Formula, Symmetry, Theory, Result
RhAg3Zn4 intermetallic, "P4/mmm, no. 123", r²SCAN, ε2^inter(0.5 eV) 89; ε2^inter(0.75 eV) 51; ε2^inter(1 eV) 33; ε2^inter(1.25 eV) 21; ε2^inter(1.5 eV) 16; ε2^inter(2 eV) 8.8
lanthanum palladium copper germanide La2Pd4CuGe3, "P-4m2, no. 115", r²SCAN, ρλ product along the least favorable axis 21.2 ×10⁻¹⁶ Ω m²
Co3Ni2 intermetallic, "R-3m, no. 166", r²SCAN, σ_abs/V for a small spherical nanoparticle in water at λ = 400–700 nm 13 μm²/μm³; σ_abs/V for a small spherical nanoparticle in water at λ = 700–1350 nm 3.4 μm²/μm³
lead cadmium manganese fluoride PbCdMn2F8, "Cmmm, no. 65", r2SCAN+U, Mn spin moment magnitude (with SOC) 4.23 μB
magnesium antimonide Mg2Sb, "P4/nmm, no. 129", r²SCAN, formation energy per atom -0.29 eV atom⁻¹
tin iridium telluride SnIrTe, "P21, no. 4", r2SCAN shifted to the HSE06 gap, calculated offset of the absorption onset above the band gap 0.30 eV; absorption threshold for vertical transitions at α = 10 μm⁻¹ 1.39 eV; direct absorption coefficient at 589 nm 33 per μm; theoretical maximum power conversion efficiency of a 0.5 μm thick solar cell from direct absorption 22.5 %
C14H15N5O4, "P-1, no. 2", HSE06, calculated energy band gap 1.95 eV
YMnCuGe2, I-4m2, r²SCAN, Y-4d N(EF) per eV per Y atom 0.57; Mn-3d N(EF) per eV per Mn atom 0.64; Cu-3d N(EF) per eV per Cu atom 0.14; Ge-4s N(EF) per eV per Ge atom 0.029; Ge-4p N(EF) per eV per Ge atom 0.24
cadmium gallium chromium oxide Cd2Ga3CrO8, "R-3m, no. 166", r2SCAN+U, Bader partial charge averaged over Cd sites 1.27 e; Bader partial charge averaged over Ga sites 1.98 e; Bader partial charge averaged over Cr sites 1.86 e; Bader partial charge averaged over O sites -1.29 e
rubidium beryllium protactinium oxide Rb3Be2PaO6, "P-3m1, no. 164", r²SCAN, calculated lowest direct bandgap including spin-orbit interaction 3.32 eV
titanium carbide Ti3C2, "Fddd, no. 70", r²SCAN, average QTAIM atomic volume of Ti 11.2 Å³; average QTAIM atomic volume of C 13.6 Å³
Sr2Au6InAl, C2/m, r²SCAN, density of states at the Fermi energy including spin-orbit interaction 0.40 per eV per atom
titanium palladium gallium nitride Ti6PdGaN2, "Fm-3m, no. 225", r²SCAN, ε′(633 nm) 4.4; imaginary part of the dielectric constant at a wavelength of 633 nm 28
NiAu6Zn5, Immm, r²SCAN, avg. Im ε_inter for λ from 800 to 2500 nm 37
Ho3Os intermetallic, "Pnma, no. 62", r²SCAN, average QTAIM atomic volume of Ho 22.2 Å³; average QTAIM atomic volume of Os 36.5 Å³
hafnium rhodium arsenide HfRh6As4, "P-6m2, no. 187", r²SCAN, V/N 15.3 Å³/atom